Formula  Symmetry  Functional  Remark  Result
cubic CuPtMg₂  No. 225  EAM (force field)  -  arithmetic mean of the Voigt and Reuss shear moduli 20.82 GPa; VRH-averaged elastic modulus E 58.66 GPa; Poisson's ratio from the Hill-averaged bulk and shear moduli 0.409
cubic Zn₂TlKF₆  No. 225  PET-MAD-S 1.6 (machine-learned potential)  -  arithmetic mean of the Voigt and Reuss shear moduli 35.12 GPa; VRH-averaged elastic modulus E 92.10 GPa; highest Gamma-point phonon wavenumber of the calculated cell 506.3 cm-1; enthalpy of mixing ΔH_mix from the Pm3̄m end members KZnF₃ and TlZnF₃ 2.034 meV atom⁻¹; Poisson's ratio from the Hill-averaged bulk and shear moduli 0.311; polycrystalline P-wave velocity 4.634 km s⁻¹
orthorhombic Ge₂Si₃  No. 74  r²SCAN  -  arithmetic mean of the Voigt and Reuss shear moduli 64.36 GPa; VRH-averaged elastic modulus E 154.3 GPa; Poisson's ratio from the Hill-averaged bulk and shear moduli 0.198; empirical-model Hv 9.718 GPa; polycrystalline P-wave velocity 6.876 km s⁻¹
tetragonal PtPd₅Co₂  No. 139  EAM (force field)  -  arithmetic mean of the Voigt and Reuss shear moduli 68.22 GPa; VRH-averaged elastic modulus E 184.9 GPa; highest Gamma-point phonon wavenumber of the calculated cell 247.7 cm-1; Poisson's ratio from the Hill-averaged bulk and shear moduli 0.355; polycrystalline P-wave velocity 4.899 km s⁻¹; transverse sound velocity vt of the polycrystalline aggregate 2.321 km s⁻¹
tetragonal CdZn₂BeSe₄  No. 111  MACE-MPA-0 (machine-learned potential)  -  arithmetic mean of the Voigt and Reuss shear moduli 25.43 GPa; VRH-averaged elastic modulus E 66.47 GPa; C11 81.89 GPa; C12 46.78 GPa; C13 46.04 GPa; C33 75.00 GPa
monoclinic Sc₆As₂PS₃  No. 12  PET-MAD-S 1.6 (machine-learned potential)  -  arithmetic mean of the Voigt and Reuss shear moduli 58.41 GPa; VRH-averaged elastic modulus E 143.0 GPa; highest Gamma-point phonon wavenumber of the calculated cell 328.5 cm-1; enthalpy of mixing ΔH_mix from the R3̄m end members Sc₂AsS and Sc₂PS 0.824 meV atom⁻¹; Poisson's ratio from the Hill-averaged bulk and shear moduli 0.224; polycrystalline P-wave velocity 6.396 km s⁻¹
Rb3SeO4H  P-43m  MACE-MPA-0 (machine-learned potential)  -  arithmetic mean of the Voigt and Reuss shear moduli 13.52 GPa; VRH-averaged elastic modulus E 35.24 GPa; C11 46.85 GPa; C12 21.41 GPa; C44 14.07 GPa; Poisson's ratio from the Hill-averaged bulk and shear moduli 0.303
rhombohedral AgBa₂  No. 166  PET-OMAD-S (machine-learned potential)  -  arithmetic mean of the Voigt and Reuss shear moduli 5.68 GPa; VRH-averaged elastic modulus E 14.29 GPa; C11 14.85 GPa; C12 7.44 GPa; C13 7.17 GPa; C33 15.34 GPa
rhombohedral Cd₅S₃Te₂  No. 160  PET-OMAD-S (machine-learned potential)  -  arithmetic mean of the Voigt and Reuss shear moduli 15.00 GPa; VRH-averaged elastic modulus E 40.87 GPa; C11 73.00 GPa; C12 38.47 GPa; C13 34.91 GPa; C33 83.13 GPa
orthorhombic In₅Ti₃  No. 47  MACE-MPA-0 (machine-learned potential)  -  arithmetic mean of the Voigt and Reuss shear moduli 37.75 GPa; VRH-averaged elastic modulus E 98.29 GPa; Poisson's ratio from the Hill-averaged bulk and shear moduli 0.302; polycrystalline P-wave velocity 4.239 km s⁻¹; transverse sound velocity vt of the polycrystalline aggregate 2.258 km s⁻¹; Debye temperature ΘD from the average sound velocity 276.1 K
triclinic ZnMg₃Cd₂Te₆  No. 1  PET-OMat-S (machine-learned potential)  -  arithmetic mean of the Voigt and Reuss shear moduli 13.45 GPa; VRH-averaged elastic modulus E 35.77 GPa; highest Gamma-point phonon wavenumber of the calculated cell 251.6 cm-1; enthalpy of mixing ΔH_mix from the Cc end members CdZn₂Te₃ and CdMg₂Te₃ 3.377 meV atom⁻¹; Poisson's ratio from the Hill-averaged bulk and shear moduli 0.330; polycrystalline P-wave velocity 3.408 km s⁻¹
orthorhombic CuNiGe  No. 38  SevenNet-l3i5 (machine-learned potential)  -  arithmetic mean of the Voigt and Reuss shear moduli 36.24 GPa; VRH-averaged elastic modulus E 98.05 GPa; Poisson's ratio from the Hill-averaged bulk and shear moduli 0.353; polycrystalline P-wave velocity 4.595 km s⁻¹; transverse sound velocity vt of the polycrystalline aggregate 2.192 km s⁻¹; Debye temperature ΘD from the average sound velocity 302.4 K
monoclinic HgGe₂ZnTe₄  No. 12  PET-OMat-S (machine-learned potential)  -  arithmetic mean of the Voigt and Reuss shear moduli 12.65 GPa; VRH-averaged elastic modulus E 33.24 GPa; Poisson's ratio from the Hill-averaged bulk and shear moduli 0.313; polycrystalline P-wave velocity 2.569 km s⁻¹; transverse sound velocity vt of the polycrystalline aggregate 1.339 km s⁻¹; Debye temperature ΘD from the average sound velocity 148.5 K
Zn7S4TeSe2  Cm  Stillinger-Weber (force field)  -  arithmetic mean of the Voigt and Reuss shear moduli 34.95 GPa; VRH-averaged elastic modulus E 92.33 GPa; Poisson's ratio from the Hill-averaged bulk and shear moduli 0.321; polycrystalline P-wave velocity 5.323 km s⁻¹; transverse sound velocity vt of the polycrystalline aggregate 2.733 km s⁻¹; Debye temperature ΘD from the average sound velocity 324.8 K
tetragonal Zr₄Si₄SeS₃  No. 107  GGA-PBEsol  -  arithmetic mean of the Voigt and Reuss shear moduli 85.88 GPa; VRH-averaged elastic modulus E 211.4 GPa; highest Gamma-point phonon wavenumber of the calculated cell 407.0 cm-1; enthalpy of mixing ΔH_mix from the P4/nmm end members ZrSiS and ZrSiSe 9.799 meV atom⁻¹; Poisson's ratio from the Hill-averaged bulk and shear moduli 0.231; polycrystalline P-wave velocity 6.795 km s⁻¹
monoclinic Al₂GeSi  No. 8  PET-MAD-S 1.6 (machine-learned potential)  doubtful: the cell is unstable against strain in DFT  arithmetic mean of the Voigt and Reuss shear moduli 33.20 GPa; VRH-averaged elastic modulus E 87.65 GPa; Poisson's ratio from the Hill-averaged bulk and shear moduli 0.320; polycrystalline P-wave velocity 5.806 km s⁻¹; transverse sound velocity vt of the polycrystalline aggregate 2.988 km s⁻¹; Debye temperature ΘD from the average sound velocity 385.4 K
half-Heusler IrTaGe  -  PET-OMAD-S (machine-learned potential)  -  arithmetic mean of the Voigt and Reuss shear moduli 49.81 GPa; VRH-averaged elastic modulus E 139.3 GPa; C11 271.2 GPa; C12 206.1 GPa; C44 66.24 GPa; Poisson's ratio from the Hill-averaged bulk and shear moduli 0.398
rhombohedral NbCaO₃  No. 161  MACE-MPA-0 (machine-learned potential)  -  arithmetic mean of the Voigt and Reuss shear moduli 65.85 GPa; VRH-averaged elastic modulus E 175.5 GPa; C11 281.9 GPa; C12 146.6 GPa; C13 135.6 GPa; C33 200.7 GPa
rhombohedral AlSc₆N₇  No. 148  GGA-PBEsol  -  arithmetic mean of the Voigt and Reuss shear moduli 161.4 GPa; VRH-averaged elastic modulus E 387.8 GPa; C11 438.9 GPa; C12 108.9 GPa; C13 99.69 GPa; C33 451.0 GPa
triclinic InTlSr₂BrCl₅  No. 1  MACE-MPA-0 (machine-learned potential)  -  arithmetic mean of the Voigt and Reuss shear moduli 6.48 GPa; VRH-averaged elastic modulus E 17.30 GPa; highest Gamma-point phonon wavenumber of the calculated cell 209.3 cm-1; enthalpy of mixing ΔH_mix from the R3 end members Sr₂TlInBr₆ and Sr₂TlInCl₆ 0.468 meV atom⁻¹; Poisson's ratio from the Hill-averaged bulk and shear moduli 0.336; polycrystalline P-wave velocity 2.749 km s⁻¹
tetragonal Cd₂Hg₂Se₃Te  No. 115  GGA-PBEsol  -  arithmetic mean of the Voigt and Reuss shear moduli 14.30 GPa; VRH-averaged elastic modulus E 39.08 GPa; C11 72.96 GPa; C12 31.67 GPa; C13 43.18 GPa; C33 58.39 GPa
MgCdZn3Te5  R3m  SevenNet-0 (machine-learned potential)  -  arithmetic mean of the Voigt and Reuss shear moduli 13.23 GPa; VRH-averaged elastic modulus E 35.71 GPa; C11 58.62 GPa; C12 32.31 GPa; C13 27.19 GPa; C33 65.75 GPa
half-Heusler PtHfGe  No. 216  PET-OMat-S (machine-learned potential)  -  arithmetic mean of the Voigt and Reuss shear moduli 57.34 GPa; VRH-averaged elastic modulus E 152.5 GPa; C11 204.1 GPa; C12 121.9 GPa; C44 71.70 GPa; Poisson's ratio from the Hill-averaged bulk and shear moduli 0.330
orthorhombic Sr₈Sb₃As  No. 38  MACE-MPA-0 (machine-learned potential)  -  arithmetic mean of the Voigt and Reuss shear moduli 17.85 GPa; VRH-averaged elastic modulus E 44.06 GPa; highest Gamma-point phonon wavenumber of the calculated cell 131.5 cm-1; enthalpy of mixing ΔH_mix from the I4/mmm end members Sr₂Sb and Sr₂As 6.691 meV atom⁻¹; Poisson's ratio from the Hill-averaged bulk and shear moduli 0.234; polycrystalline P-wave velocity 3.460 km s⁻¹
monoclinic W₂SnSe₆  No. 12  rVV10  -  arithmetic mean of the Voigt and Reuss shear moduli 21.59 GPa; VRH-averaged elastic modulus E 54.79 GPa; Poisson's ratio from the Hill-averaged bulk and shear moduli 0.269
rhombohedral AgPd₃Ca₂  No. 166  MACE-MPA-0 (machine-learned potential)  -  arithmetic mean of the Voigt and Reuss shear moduli 34.31 GPa; VRH-averaged elastic modulus E 89.28 GPa; C11 127.2 GPa; C12 48.39 GPa; C13 47.27 GPa; C33 133.9 GPa
tetragonal MgCu₂GeSe₄  No. 82  GGA-PBEsol  -  arithmetic mean of the Voigt and Reuss shear moduli 23.48 GPa; VRH-averaged elastic modulus E 62.74 GPa; C11 82.37 GPa; C12 53.29 GPa; C13 54.33 GPa; C33 85.96 GPa
tetragonal In₅PtZr  No. 123  PET-MAD-S 1.6 (machine-learned potential)  -  arithmetic mean of the Voigt and Reuss shear moduli 22.34 GPa; VRH-averaged elastic modulus E 61.14 GPa; C11 116.0 GPa; C12 49.54 GPa; C13 65.07 GPa; C33 106.5 GPa
tetragonal AlRhRuTi  No. 99  PET-OMAD-S (machine-learned potential)  -  arithmetic mean of the Voigt and Reuss shear moduli 103.9 GPa; VRH-averaged elastic modulus E 266.0 GPa; C11 335.2 GPa; C12 147.7 GPa; C13 123.5 GPa; C33 355.5 GPa
orthorhombic W₂VTiN₄  No. 25  MACE-MPA-0 (machine-learned potential)  -  arithmetic mean of the Voigt and Reuss shear moduli 175.0 GPa; VRH-averaged elastic modulus E 458.4 GPa; Poisson's ratio from the Hill-averaged bulk and shear moduli 0.309; polycrystalline P-wave velocity 7.475 km s⁻¹; transverse sound velocity vt of the polycrystalline aggregate 3.927 km s⁻¹; Debye temperature ΘD from the average sound velocity 616.1 K
TiCuAl2  P4/mmm  EAM (force field)  doubtful: it relaxed to a cell whose proportions differ from the given one's by over 8%  arithmetic mean of the Voigt and Reuss shear moduli 35.57 GPa; VRH-averaged elastic modulus E 92.68 GPa; C11 110.8 GPa; C12 75.03 GPa; C13 59.96 GPa; C33 98.59 GPa
LuCu4In  F-43m  PET-OMat-S (machine-learned potential)  -  arithmetic mean of the Voigt and Reuss shear moduli 54.25 GPa; VRH-averaged elastic modulus E 137.6 GPa; C11 154.7 GPa; C12 70.86 GPa; C44 64.48 GPa; Poisson's ratio from the Hill-averaged bulk and shear moduli 0.268